formula, space group, system, functional, zero phonon line (hole capture at charge 0) [eV], relaxation energy (hole capture at charge 0) [eV], mean phonon energy (hole capture at charge 0) [meV], lower bound on the Huang Rhys factor (hole capture at charge 0), classical barrier to nonradiative capture (hole capture at charge 0) [eV], emission peak if radiative (hole capture at charge 0) [eV]
strontium selenite, P21/m, Y substitutional on Sr, r2SCAN with HSE06 band edges, 3.48, 2.09, 43, 48.2, 0.23, 1.39